Simulation summary

At the RPBE ΔSCF on r2SCAN+rVV10 geometries level, a surface Ta atom (bonded to 5 N, and to 2 C of the adsorbate; 0.6 Å below the adsorbate-free surface's top heavy atom; one of 2 alike) beside intact adsorbed pyridine on bare cubic TaN(100), distorted (coverage 0.65 per nm²) (remark: its lab check passed, but had no case like this; the thin slab distorts; the surface is metastable, as it has a lower form; the slab is probably too thin, so it may be 0.4 eV off; its calibration, in a metal, may not carry over) shows a core-level Ta 4f7/2 binding energy (from the Fermi level, calibrated to one measured line) of 23.77 eV.